First-principles data

Within PBE0-D3(BJ) on r²SCAN+rVV10 geometries, the reaction Ge-S + HBr → Ge-Br + H-S of one molecule with one Ge-S bond in amorphous GeS₂ network (site selected as typical, Ge–S distance 2.27 Å, first shell of 4 S for the attacked Ge and 2 Ge for the leaving S, Ge–S–Ge = 82°) (remark: a learned potential made the glass) is found to have a computed Eg(Γ) before the molecule arrives of 3.00 eV, a computed reactant-state energy gap of the cell at the Gamma point (molecule alongside) of 3.04 eV, a computed supercell bandgap at the Γ point in the transition state of 2.97 eV and a computed Γ–Γ gap of the periodic cell in the product configuration of 2.97 eV. One impact of a neutral 25 eV Ar atom on clean Ge(100) surface with the p(2×2) buckled-dimer reconstruction (incident perpendicular to a 0 K slab, targeted 0.1 Å from the uppermost Ge atom, undeflected path passing 0.10 Å from a top Ge atom and 1.87 Å from one 1.6 Å below the top, depths positive below and negative above the uppermost host atom) was studied in r²SCAN molecular dynamics (remark: one trajectory, not a mean), where its potential energy gained by the system at time 1.2 fs equals 0.01 eV, its potential energy gained by the system at time 7.1 fs equals 0.13 eV, its potential energy gained by the system at time 13.1 fs equals 0.94 eV, its potential energy gained by the system at time 19.2 fs equals 4.38 eV, its potential energy gained by the system at time 26.6 fs equals 15.85 eV and its potential energy gained by the system at time 31.3 fs equals 8.50 eV. Within r2SCAN meta-GGA, Ta on Zr's site next to interstitial O in monoclinic ZrO2 (P21/c) (in its lowest form at each charge) (remark: not checked against measurements) is found to have a lowest principal value of the force dipole tensor at defect charge q = -1, Fermi level at the top of the valence band (positive when it dilates the crystal) of -7.2 eV, an elastic dipole tensor, middle principal component, q = -1, EF at VBM, positive if the defect expands the lattice of -5.1 eV and a highest elastic dipole principal value for the defect with charge -1, Fermi level at the top of the valence band (expansion positive) of 3.7 eV. A Cl atom (bonded to 3 Ta of the surface; one of 2 alike) of reacted Cl2 (split into 2 × Cl (on Ta)) on clean (110) surface of tantalum (adsorbed at a surface density of 0.81 × 10¹⁴ per cm²) was studied in r²SCAN ΔSCF on r²SCAN+rVV10 geometries (remark: other products may be lower), where its binding energy of the Cl 2p3/2 photoemission line (zero at the Fermi level, calibrated using one measured line) equals 199.72 eV. the second transition state in the aqueous cleavage of the W-O bond of WO2(OH)-OWO2OH (a cluster model of WO3) by HO2⁻ (keeping its O-O bond) (3 further explicit waters, etchant at 1 mol/L, a path on which the metal first binds the new group; at this point: W-O breaks) was studied in ωB97M-V/SMD//B3LYP-D4, where its WBI of the W–O bond to the leaving group equals 0.03, its IAO partial charge of the central W equals 2.09 e and its IAO atomic charge on the departing O atom equals -0.83 e. Within ωB97X-D3(BJ), gaseous Cr(CO)4(PH3)⁺ (quartet, cation of: tetracarbonyl(phosphine)chromium) (remark: a ground state's spin is unsure) is found to have a stockholder (Hirshfeld) charge on Cr of 0.29 e, a Hirshfeld charge on each CO ligand of 0.10 e, a net Hirshfeld charge of the phosphine fragment of 0.30 e, a Hirshfeld spin population ρ_spin(Cr) of 2.63, a Hirshfeld spin population on each CO ligand of 0.07 and a Hirshfeld spin population on the PH₃ ligand of 0.10. An O atom (bonded to 4 In; 3.88 Å from the defect) at an O vacancy (charge +2; the missing O was bonded to 3 In and 1 Ga; nearest metals Ga at 2.2 Å, In at 2.3 Å, In at 2.8 Å and Ga at 3.9 Å) in In-Ga-Zn oxide (amorphous, 10:1:1 metal atomic ratio) was studied in LAK on r²SCAN geometries (remark: such values missed their lab check; a learned potential made the glass; includes a lasting rearrangement of the glass), where its ¹⁷O quadrupolar coupling constant C_Q equals 2.55 MHz. Within LAK on r²SCAN geometries, an In atom (bonded to 6 O; 3.18 Å from the defect) at an O vacancy with one H 3.9 Å away (charge -1; as H on metal; the missing O was bonded to 1 In and 3 Zn; the metals nearest to the vacant site are Zn at 1.5 Å, Zn at 1.7 Å, Zn at 1.8 Å, Zn at 2.6 Å and Zn at 2.9 Å) in amorphous In-Zn oxide (In:Zn = 1:3) (remark: such values missed their lab check, which had only other elements; a learned potential made the glass; metals trap two of the electrons, and in HSE06 such forms are almost never as stable as charge +1) is found to have a ¹¹⁵In NMR quadrupolar coupling parameter C_Q of -119 MHz. Within DFT (PBEsol), antipolar orthorhombic (Pbca) ZrO2 with K on 6.25% of the cation sites and compensating vacancies on 4.69% of the O sites (stress-free, one quasi-random Zr30K2O61 cell) (remark: not checked against measurements; a more distorted form of the stress-free polar phase is lower) is found to have a ΔE vs. Pca2_1 of -20.8 meV per formula unit. Within PBEsol ΔSCF on r²SCAN+rVV10 geometries, a surface O atom (bonded to H and Zn, and to Al of the adsorbate; donating an H bond to O; 0.6 Å above the adsorbate-free surface's top heavy atom; one of 2 alike) beside reacted AlCl3 (split into AlCl2 (on O and Zn) and Cl (on Zn)) on (0001)-oriented wurtzite-phase ZnO, surface-hydroxylated to 5.6 bridging OH groups/nm² (adsorbed at a surface density of 0.92 × 10¹⁴ per cm²) (remark: its lab check passed, but had no case like this; the slab has an unscreened polarization field; the slab's own field lowers the top's lines by roughly 0.2 eV against the substrate's; other products may be lower) is found to have a binding energy Eb of the oxygen 1s level with respect to the vacuum level of the surface without adsorbates (calibrated to one measured line) of 534.97 eV and an EB(O 1s) − EB(substrate O 1s) of 1.44 eV. A Zn atom (neighbours O at 1.95, 1.97, 2.04 and 2.05 Å; nearest metal Zn at 2.84 Å; 6.15 Å from the defect) at an O vacancy holding one H (charge 0; as H on metal; the missing O was bonded to 1 In and 2 Zn; nearest metals Zn at 1.8 Å, Zn at 1.9 Å, In at 2.5 Å, Zn at 2.8 Å and In at 3.0 Å) in In-Ga-Zn oxide (amorphous, 1:1:4 metal atomic ratio) was studied in LAK on r²SCAN geometries (remark: not checked against measurements; a learned potential made the glass; the isotropic part lacks core polarization; this form is never the stable one in HSE06), where its contact hyperfine coupling to the Zn-67 nucleus equals 7.3 MHz, its zinc-67 principal hyperfine parameter A of smallest magnitude equals 6.6 MHz, its intermediate-magnitude principal component of the zinc-67 hyperfine interaction equals 6.7 MHz and its principal value of A(⁶⁷Zn) with the largest magnitude equals 8.5 MHz. Within r²SCAN+rVV10 + harmonic transition-state theory on rescaled r²SCAN geometries and vibrations, interstitial Br (Brᵢ) diffusion in tantalum mononitride (TaN) (P6̄2m) (Br on the N site with that atom kicked out in the ground state, along the fastest diffusion direction, [001], HBr and H₂ at 1 bar each, assuming a dilute solution and no compound formation) (remark: not checked against measurements; the small cell strains the interstitial, raising its energy; the small cell strains the saddle, raising its energy; one saddle of the network is mostly a move of host atoms, with an assumed prefactor; a lower path may have been missed) is found to have a log₁₀[Φ/(atoms m⁻¹ s⁻¹)] at 100 °C of -162.0, a log₁₀[Φ/(atoms m⁻¹ s⁻¹)] at 400 °C of -82.2 and a log₁₀[Φ/(atoms m⁻¹ s⁻¹)] at 800 °C of -45.2. Within r²SCAN-D4/SMD//B3LYP-D4, the aqueous cleavage of the Si-O bond of Si(OH)3-OGa(OH)2(H2O) (a cluster model of a silicate of Ga) by F⁻ (3 further explicit waters, etchant at 1 mol/L, an alternative to the lowest path found, associative path) (remark: this method missed its lab check; the metal has fewer neighbors than in many solids, so may react far more easily than its film; the metal may hold too few waters; forms with a further bridge, which can be much lower, were left out) is found to have a ΔG‡ at 25 °C (maximum rise in G from the reactants or any prior minimum) of 58.8 kJ mol⁻¹. the gas-phase dissociation GaMe3(py)⁻ → GaMe2(py) + CH3⁻ (py: pyridine) was studied in ωB97M-V//ωB97X-D3(BJ) (remark: not checked against measurements), where its ΔE of dissociation at 0 K equals 3.60 eV. SiHCl₃(ads) → SiCl₃(ads) + H(ads) over EtCp-precovered (1.9 per nm²) Co/Si-terminated CoSi(100) (supercell area of 1.56 nm²) was studied in harmonic transition-state theory on RPBE//rev-vdW-DF2 (remark: any barrier to entering the layer is left out; may be too fast, as any rise to the separated fragments isn't counted), where its log10 of the reactive sticking probability at 300 °C, assuming no blocking by the layer equals -13.9. An O atom (bonded to 2 In and 2 Ga; 3.15 Å from the defect) at an O vacancy (charge +2; the missing O was bonded to 3 Ga; nearest metals Ga at 1.7 Å, Ga at 2.1 Å, Ga at 2.2 Å, Ga at 2.5 Å and Ga at 3.3 Å) in a-In-Ga-O (cation ratio In:Ga = 1:5) was studied in r2SCAN meta-GGA (remark: such values missed their lab check; a learned potential made the glass), where its ¹⁷O quadrupolar coupling constant C_Q equals 1.92 MHz and its asymmetry ηQ of the quadrupole coupling tensor equals 0.61. the aqueous cleavage of the Si-Si bond of SiF-Si at a corner of a ten-atom cage cut from silicon and capped with H, as on a (111) face (a cluster model of silicon) by water (helped by NH3) (3 additional explicit water molecules, 1 M etchant, associative mechanism) was studied in r²SCAN-D4/SMD//B3LYP-D4 (remark: this method missed its lab check), where its ΔGRC relative to isolated reactants (T = 25 °C) equals 30.2 kJ mol⁻¹, its G(TS1) − G(separated reactants) for Si–O bond formation with H transfer at 25 °C equals 39.6 kJ mol⁻¹, its G(first intermediate, adduct) − G(separated reactants) at 25 °C equals 16.1 kJ mol⁻¹, its G(INT2) − G(separated reactants) at 25 °C (bond broken, new group on the center) equals 30.9 kJ mol⁻¹, its Gibbs free energy of TS3 (H transfer) relative to the separated reactants at 25 °C equals 38.4 kJ mol⁻¹ and its ΔG(separated reactants → product complex) at 25 °C equals -62.1 kJ mol⁻¹. Within rev-vdW-DF2 on r²SCAN+rVV10 geometries, the reaction Si-OH + H2S → Si-SH + H2O of one molecule with one Si-OH bond in amorphous SiO2 with one OH group to six Si (modelled as Si36O75H6) (at one 1.61 Å bond picked for a low transition state, with the attacked Si bonded to 4 O, and the leaving O to 1 H and 1 Si at an angle of 125° to the bond) (remark: the same calculation in r2SCAN+rVV10 missed its lab check on reaction energies; the glass is a bond-switching model) is found to have an energy of reaction (referenced to the free gas and pristine glass, with the byproduct desorbed to the gas phase, negative when favorable) of 0.76 eV. Within ωB97M-V/SMD//B3LYP-D4, HF-induced Ge-Ge bond breaking in Ge(OH)F₂-GeH₃ (a germanium cluster model) in water (3 additional explicit water molecules, 1 M etchant, associative mechanism) (remark: this method missed its lab check; the change with temperature is unreliable; ωB97M-V's barriers for Ge and SiGe are far above those from measured etch rates) is found to have a ΔG‡ at 80 °C (maximum rise in G from the reactants or any prior minimum) of 209.4 kJ mol⁻¹ and a log10 of the pseudo-first-order Eyring rate constant per bond in s⁻¹ at 80 °C and 1 mol/L etchant of -18.1. A surface Si atom (bonded to O and Si, and to 2 O of the adsorbate; 1.1 Å below the adsorbate-free surface's top heavy atom) beside reacted RuO4 (split into O2Ru (on Ge and Si), O (on Si) and O (on Ge and Si)) on Si₀.₅Ge₀.₅(100) with all dimers as OH–Si–Ge–H, alternating in orientation along the row (adsorbed at a surface density of 0.82 × 10¹⁴ per cm²) was studied in HSE06 ΔSCF on r²SCAN+rVV10 geometries (remark: its lab check passed, but had no case like this; one random arrangement of the alloy; other products may be lower), where its binding energy Eb of the silicon 2p3/2 level with respect to the vacuum level of the surface without adsorbates (calibrated to one measured line) equals 105.71 eV and its EB(Si 2p3/2) − EB(substrate Si 2p3/2) equals 1.98 eV. Pd on Ge's site in alpha-GeSe (Pnma) was studied in r²SCAN+rVV10 with HSE06 band edges (remark: a further charge may be stable), where its highest thermodynamically stable charge state equals 0.00 e and its lowest stable net charge equals -2 e. A Ga atom (bonded to 5 O; 3.78 Å from the defect) at interstitial H (charge -1; as H on metal; nearest metals In at 1.8 Å, In at 1.9 Å, In at 2.9 Å, In at 3.0 Å and Ga at 3.7 Å) in a-In-Ga-O (cation ratio In:Ga = 2:1) was studied in r2SCAN meta-GGA (remark: such values missed their lab check; a learned potential made the glass; usually not the lowest form at this charge), where its C_Q(⁷¹Ga) equals -18.5 MHz and its asymmetry ηQ of the quadrupole coupling tensor equals 0.38. an As vacancy near the interface of Al2O3 on As-terminated In0.5Ga0.5As(001) (1.1 Å into the In0.5Ga0.5As from interface 1, the upper As-terminated (001) face of In0.5Ga0.5As against Al2O3, at a site bonded to 1 Al + 1 Ga + 1 In) was studied in HSE06 hybrid DFT (remark: one site in one model; one charge is only metastable; a charge may be bound only by the small cell; this method missed its lab check), where its E(0/-1) − EV, with EV of In₀.₅Ga₀.₅As equals 1.06 eV, its energy from the 0/-1 defect transition level up to the In₀.₅Ga₀.₅As CBM equals -0.54 eV, its 0/-1 trap level above the valence band edge of amorphous Al₂O₃ equals 5.13 eV and its (0/-1) charge transition level below the CBM of amorphous Al₂O₃ equals 0.31 eV. aqueous-phase oxidation of SiF₃-H at the Si-H bond by the ClO⁻ anion (stepwise oxidative pathway, 1 M etchant, 3 added explicit waters) was studied in ωB97M-V/SMD//B3LYP-D4 (remark: this method missed its lab check), where its electronic energy ΔE of the first intermediate (an adduct) with the separated reactants as zero equals -91.8 kJ mol⁻¹, its second-transition-state electronic energy ΔE measured from the isolated reactants (Si–O bond making) equals -79.6 kJ mol⁻¹, its electronic energy of the second reaction intermediate (adduct) measured from the reactants at infinite separation equals -92.1 kJ mol⁻¹, its electronic energy of the third transition state relative to the separated reactants (H-O forms, Si-H breaks and O-Cl breaks) equals -27.7 kJ/mol and its product complex (PC) electronic energy relative to infinitely separated reactants equals -494.8 kJ mol⁻¹. Within r²SCAN on r²SCAN+rVV10 geometries, a free-standing (001) film of 6 cation layers cut from polar orthorhombic (Pca21) Hf0.5Zr0.5O2 (polar axis c, Hf and Zr in alternate planes, with 1 × (NH2⁻ added on the positive face and H⁺ added on the negative face) per 26 Å² cell) (remark: not checked against measurements; rough, as the bare film leaves this phase) is found to have a reaction energy ΔE per +/− charge pair deposited on the surfaces of the adsorbate-free slab, with NH₃ as reactant (negative if downhill) of -0.046 eV. A nearest-neighbor S(Si)–Ga(Si) pair in elemental silicon (Si) (charge 0, spin 1/2, about C3v symmetry, nucleus: Si with 4 Si at 2.36 to 2.37 Å, 5.88 Å from the atom with the most spin, mean of 6 alike) was studied in r²SCAN on HSE06 geometries (remark: probably depends on the cell's size), where its Voronoi spin population of the atom equals 0.009 electrons. near-interfacial V_O in an amorphous Al₂O₃/SiO₂ bilayer, both layers amorphous (at a depth of 0.5 Å in amorphous Al₂O₃ from interface 2) was studied in HSE06 hybrid DFT (remark: one site in one model; a metastable level; includes a wider rearrangement of the stack; a lower structure may be missing; this method missed its lab check), where its +2/+1 trap level above the valence band edge of amorphous Al₂O₃ equals 3.93 eV. An O atom (bonded to 1 In and 3 Zn; 3.24 Å from the defect) at an O vacancy holding one H (charge +1; as H on metal; the missing O was bonded to 1 In and 3 Zn; nearest metals In at 2.0 Å, Zn at 2.1 Å, Zn at 2.3 Å, Zn at 3.1 Å and Zn at 3.2 Å) in a-In-Zn-O (cation ratio In:Zn = 1:5) was studied in r2SCAN meta-GGA (remark: such values missed their lab check; a learned potential made the glass), where its ¹⁷O quadrupolar coupling constant C_Q equals 2.83 MHz and its asymmetry ηQ of the quadrupole coupling tensor equals 0.52. A surface Si atom (bonded to 4 O, and to F of the adsorbate; 3.3 Å below the adsorbate-free surface's top heavy atom) beside adsorbed atomic F on amorphous SiO₂ with 4.1 Si-CH₃ groups/nm² (adsorbed at a surface density of 0.69 × 10¹⁴ per cm²) was studied in HSE06 ΔSCF on r²SCAN+rVV10 geometries (remark: its lab check passed, but had no case like this; one small patch, and a learned potential made the glass; at best metastable, as a reacted form is lower), where its binding energy Eb of the silicon 2p3/2 level with respect to the vacuum level of the surface without adsorbates (calibrated to one measured line) equals 108.42 eV and its EB(Si 2p3/2) − EB(substrate Si 2p3/2) equals 0.32 eV. As on Se's site in free-standing monolayer 1T-SnSe2 was studied in rev-vdW-DF2 (remark: one charge is never the lowest in HSE06 (negative U); such values missed their lab check), where its acceptor ionization energy (0/1-) equals 0.48 eV, its transition level ε(0/1-) measured down from the CBM equals 0.23 eV and its ε(0/-1) vs. vacuum equals -5.69 eV. Within r²SCAN+rVV10 on rescaled r²SCAN geometries, the point defect Heᵢ in AlOs (Pm3̄m) (He dissolved from He gas into its most stable position, adjacent to 2 Os and 4 Al) (remark: not checked against measurements) is found to have a solution energy without ZPE correction of 5.00 eV and a solution energy including r2SCAN zero-point energy of 5.09 eV. The recoil ejection of F from the surface of Mo(110), with half a layer of O in threefold hollows (2×1), then modified (added F: 3.6 per nm²) (single recoil event of 5.296 eV, outermost F knocked outward at 0° to the surface normal, 3 F-Mo bonds to the substrate, 1.12 nm² supercell at 0 K) was studied in r²SCAN molecular dynamics, where its normal kinetic energy of the F atom at 7.57 fs equals 4.36 eV, its normal kinetic energy of the F atom at 16.35 fs equals 2.93 eV, its normal kinetic energy of the F atom at 25.29 fs equals 1.96 eV, its normal kinetic energy of the F atom at 38.72 fs equals 1.23 eV and its normal kinetic energy of the F atom at 54.82 fs equals 0.95 eV.